DFT results

Task: estimate the DFT (r2SCAN) result for Zr3NbTi4Ge4 (space group Amm2).
Answer: density 6.665 g/cm³, mean distance to the nearest neighbour 2.709 Å, lattice constant a 5.335 Å, lattice constant b 5.336 Å, lattice constant c 14.85 Å and mean distance from Nb to its 5 nearest neighbours 2.768 Å

Q: What does DFT (r2SCAN) give for tetragonal Ta<sub>2</sub>WNb<sub>2</sub> (space group #107)?
A: The density is 13.86 g/cm³, the mean distance to the nearest neighbour is 2.816 Å, the lattice constant a is 3.263 Å, the lattice constant c is 16.46 Å and the mean distance from the Nb site to its 8 nearest neighbours is 2.843 Å.

Task: estimate the DFT (r2SCAN) result for tetragonal Na₂TlAsSe₄ (space group #121).
Answer: density 4.551 g/cm³, mean distance to the nearest neighbour 2.604 Å, lattice constant a 7.512 Å, lattice constant c 8.292 Å and mean distance from the As site to its 4 nearest neighbours 2.328 Å

Q: What does DFT (r2SCAN) give for tetragonal Y<sub>2</sub>TeSe<sub>3</sub> (space group #115)?
A: The density is 6.105 g/cm³, the mean distance to the nearest neighbour is 2.930 Å, the mean distance from Te to its 5 nearest neighbours is 3.004 Å and the mean distance from Se to its 5 nearest neighbours is 3.015 Å.